{"compound": "AgNa2Br3", "space_group": "I4/mmm", "method": "DFT-PBEsol", "orientationally averaged electronic relative permittivity ε_r,∞": 3.959, "direction-averaged n(0)": 1.990, "Δn (n_e − n_o)": -0.061}
{"compound": "Zn2Ca2AsS2Cl", "space_group": "Imm2", "method": "r2SCAN+D3(BJ)-ATM", "remark": "doubtful", "orientationally averaged electronic relative permittivity ε_r,∞": 6.963, "direction-averaged n(0)": 2.639}
{"compound": "ordered GaP0.2As0.8", "space_group": "I-4", "method": "DFT-PBEsol", "remark": "doubtful", "orientationally averaged electronic relative permittivity ε_r,∞": 13.21, "direction-averaged lattice contribution to the thermal conductivity at 300 K [W/m·K]": 30.09, "in-plane (⊥ c) lattice thermal conductivity at 300 K [W/m·K]": 30.25, "c-axis lattice thermal conductivity at 300 K [W/m·K]": 29.79, "isotopically pure lattice thermal conductivity κ_pure at 300 K, averaged over x, y and z [W/m·K]": 30.52, "direction-averaged n(0)": 3.634, "experiment": "GaP0.2As0.8 (alloy, F-43m): thermal conductivity = 0.2 W/(cm K) (polycrystal, 273 K, Te-, Se- or Si-doped, n = 2-4e18 cm-3)"}
{"compound": "Pd2RbCs3Se4", "space_group": "C2", "method": "DFT-PBEsol", "remark": "doubtful", "orientationally averaged electronic relative permittivity ε_r,∞": 6.640, "direction-averaged n(0)": 2.577}
{"compound": "BiAgFr2Br5Cl", "space_group": "I4mm", "method": "DFT-PBEsol", "orientationally averaged electronic relative permittivity ε_r,∞": 5.379, "direction-averaged n(0)": 2.319}
{"compound": "Ga2SiTe", "space_group": "I-42d", "system": "+2% uniaxial strain along [001]", "method": "DFT-PBEsol", "remark": "doubtful", "orientationally averaged electronic relative permittivity ε_r,∞": 14.71, "direction-averaged n(0)": 3.835}
{"compound": "ordered Mg0.25Cd0.75Te", "space_group": "Pmm2", "method": "DFT-PBEsol", "remark": "doubtful", "orientationally averaged electronic relative permittivity ε_r,∞": 7.830, "direction-averaged n(0)": 2.798}
{"compound": "InCl", "space_group": "Cmcm", "method": "DFT-PBEsol", "remark": "doubtful", "orientationally averaged electronic relative permittivity ε_r,∞": 7.330, "direction-averaged n(0)": 2.707}